anatase-type tin dioxide (#141) was studied in r²SCAN, where its bulk modulus equals 166 GPa. Experimentally, SnO2 (rutile, P42/mnm) has a bulk modulus of 212.3 GPa.
C11H11ClN2Sn (#2) was studied in r2SCAN+rVV10, where its bulk modulus equals 11 GPa.
Within r²SCAN, In2Ta3Se6 (#155) is found to have a bulk modulus of 28 GPa.
Within r²SCAN, MgSc2S3 (P-3m1) is found to have a bulk modulus of 95 GPa.